Q: What does DFT (r2SCAN) give for A1 (fcc) Ir as an ideal crystal (mode I loading normal to (112) at 0 K, fixed cross-section, no shear, slip suppressed by the minimum cell size, tension positive)?
A: The stress along the loading direction at 0% strain is -0.2 GPa, the stress along the loading direction at 3% strain is 18.4 GPa, the stress along the loading direction at 6% strain is 32.1 GPa, the stress along the loading direction at 9% strain is 41.5 GPa, the stress along the loading direction at 12% strain is 47.2 GPa and the stress along the loading direction at 15% strain is 50.0 GPa.